Simulation summary

Formula, Space group, Case, Functional, Remark, Result, experiment
Ti2N2O, No. 36, "(010)-oriented surface, 12.0-Å-thick slab", DFT (LDA), doubtful: it includes the strain energy of another functional's geometry, surface energy 1.56 J/m2, -
rock salt HfN, No. 225, "neutral vacancy on the N sublattice, nitrogen-rich, 32 atoms/cell", DFT-PBEsol, -, formation energy 3.40 eV, -
HfCrFe2, P4/mmm, "Zr substituting for Hf, 25% Zr", DFT-PBEsol, -, lattice constant a 2.802 Å; lattice constant c 6.479 Å; mean distance from the doped site to its 12 nearest neighbours 2.787 Å; change in volume per atom 0.385 %, -
MoC, P63/mmc, "(10-10) surface, 10.0 Å film", DFT-PBE, -, work function 4.44 eV, MoC (phase not stated): work function 3.8 eV
BiSbSe3, No. 160, "2D sheet, layer count 2", PBE+D3, doubtful, ionization potential 5.33 eV, -
TaSnSe2S2, -, 2D sheet, DFT-PBE, -, work function 5.29 eV, -
AgCuAl3, No. 156, -, DFT-PBEsol, -, lattice constant a 4.231 Å; lattice constant c 15.49 Å, -
NiFe, No. 187, -, vdW-DF-cx, -, magnetic moment 1.57 μB/atom, "Fe0.5Ni0.5 (alloy, Fm-3m): saturation moment per atom 1.56 μB (single crystal, 300 K, disordered, volume magnetization)"
Si6Ge5C, No. 8, "neutral vacancy on the Si sublattice (site 3 of 4), simulation box of 36 atoms", DFT-r2SCAN, -, mean outward shift of the defect site's first shell of neighbours -0.293 Å; largest shift of a host atom 0.353 Å, -
chalcopyrite CuAlTe2, -, "(110)-oriented surface, 8.6-Å-thick slab", PET-OMAD-S (machine-learned potential), -, surface energy 0.37 J/m2, -
face-centered cubic Co, -, -, DFT-PBE, -, magnetic moment 1.65 μB/atom, "saturation moment per atom 1.7 μB (fcc, bulk phase value)"
WSSe, No. 6, "neutral vacancy on the W sublattice (site 2 of 4), simulation box of 24 atoms", optB88-vdW, -, theoretical gap between filled and empty levels 0.000 eV, -
Na8MgIn3Pb4, P-6m2, -, DFT-PBE, -, formation energy -0.12 eV/atom, -
BN, Fmm2, "sheet, 4 layers", DFT-r2SCAN, -, electron affinity 1.68 eV, "BN (cubic, F-43m): electron affinity -0.3 eV"
Hf3Zr2S10, C2/m, "sheet, 1 layer", r²SCAN+D3(BJ), -, ionization potential 6.73 eV, -
MoTe2, -, "Sb-on-Te substitution in a sheet, with 12.5% antimony", DFT-PBEsol, "doubtful: the moment doesn't fit the electron count, so bands are partly filled on this k-mesh", net spin moment of the cell 0.749 μB; largest spin moment on one atom 0.125 μB, -